Simulation summary

monoclinic HfO2 (P21/c, monoclinic), N_O, oxygen site having 3 hafnium neighbours, mean distance 2.08 Å, excess of spin-up over spin-down worth 0 μB at charge +3 and 1 μB at charge +2, charge +3 relaxed to a metastable form by hybrid DFT (HSE06) (remark: one charge is never the lowest (negative U); a lower electronic state was found; such energies were too low in their lab check) => vertical emission energy for radiative electron capture at charge state +3 3.78 eV